Calculated properties

[PBEsol] AgIn5S4Se4 in P-42m, arsenic dopant on a selenium site, 1 of 8 replaced: substitution energy = 1.32 eV
[HSE06] scandium(III) sulfide (001) surface in Fddd, film thickness 16.4 Å: calculated smallest direct gap = 2.307 eV; vs observed: bulk Sc2S3 (Fddd): band gap = 2.8 eV
[vdW-DF-C09] LiNbO3-type MgTiO3 in R3c, Pt substituting for Ti, 1 in 8: calculated widest gap near the Fermi level = 2.007 eV, calculated gap between filled and empty levels = 2.007 eV; vs observed: undoped MgTiO3 (geikielite, R-3): band gap = 3.7 eV
[HSE06] BaSc2S3 in P-3m1, indium dopant on a scandium site, 1 of 8 replaced: substitution energy = 3.58 eV
[LDA] MgCo2B2 in I4/mmm: density of states within about 0.2 eV of the Fermi level = 0.277 states/eV per atom
[PBEsol] LuCuSi (11-20) surface in P6_3/mmc, film thickness 4.1 Å: surface energy = 1.76 J/m2
[r²SCAN+D3(BJ)-ATM] CuI3 in P-1, neutral vacancy on the iodine sublattice (site 1 of 3), 32-atom supercell, Cu-rich conditions (remark: doubtful: it includes the strain energy of another functional's geometry): formation energy = 0.40 eV
[PBEsol] Fe2CoPd in P4/mmm: lattice constant a = 2.714 Å, lattice constant c = 19.75 Å
[HSE06] Zr3Nb2N5 (100) surface in C2/m, film thickness 9.2 Å (remark: doubtful: it includes the strain energy of another functional's geometry): surface energy = 2.56 J/m2
[r2SCAN] KLaIn2Cl6 in R3, neutral Cl vacancy (site 2 of 2), 30-atom cell: net spin moment of the cell = 1 μB, largest spin moment on one atom = 0.142 μB
[SOGGA] Y2Sc2Ge2N (100) surface in I4/mmm, film thickness 10.6 Å (remark: doubtful: it includes the strain energy of another functional's geometry): surface energy = 1.62 J/m2
[PBEsol] AgCu2AlS4 in I-42m, nickel dopant on an aluminum site, 1 of 4 replaced: density of states within about 0.4 eV of the Fermi level = 0.630 states/eV per atom
[r²SCAN+rVV10] Sc5Ga2Sn in Fmmm, Zn substituting for Sn, 1 in 4: substitution energy = 1.67 eV
[PBEsol] Ga2SSe2 in I4_1md, neutral vacancy on the sulfur sublattice, 30-atom supercell, referenced to the pure elements: formation energy = 2.29 eV
[LDA] U2PtC2 in I4/mmm, (110) surface, 9.8 Å film: net magnetic moment = 0.53 μB/atom
[EAM (force field)] TiFePt2 in I4/mmm, (100) surface, 3.8 Å film: surface energy = 2.38 J/m2
[PET-MAD-S 1.6 (machine-learned potential)] Ti2IrRh5 in I4/mmm: bulk modulus = 222 GPa
[PBEsol] Ni3PdCu8Si4 in Immm: density of states within about 0.4 eV of the Fermi level = 0.350 states/eV per atom, energy of mixing from NiCu2Si and PdCu2Si in the I4/mmm structure = 4.996 meV/atom
[HSE06] Rb4AlIn5 in I4mm: calculated band gap = 0.38 eV
[r2SCAN] ZrTiF6 in R-3m, niobium dopant on a zirconium site, 1 of 4 replaced (remark: doubtful: the cell isn't fully relaxed): density of states within about 0.4 eV of the Fermi level = 0.385 states/eV per atom, spin polarisation near the Fermi level = 4.58 %, net spin moment of the cell = 2.114 μB, largest spin moment on one atom = 1.387 μB
[WC] Ni3S2 in R32, (0001) surface, 9.3 Å film: density of states within about 0.2 eV of the Fermi level = 0.895 states/eV per atom
[r²SCANh] Sn5Ge3Si6 in P1, neutral germanium-on-silicon antisite defect (next to 1 Ge and 3 Sn), 28 atoms per supercell: calculated widest gap near the Fermi level = 0.623 eV, calculated gap between filled and empty levels = 0.623 eV
[vdW-DF-C09] Ba4SrSn3O12 in Im-3m, neutral interstitial hydrogen, 40 atoms per supercell: density of states within about 0.4 eV of the Fermi level = 0.694 states/eV per atom
[r2SCAN] Pd6CuAs (100) surface in I4/mmm, film thickness 8.1 Å: density of states within about 0.2 eV of the Fermi level = 0.709 states/eV per atom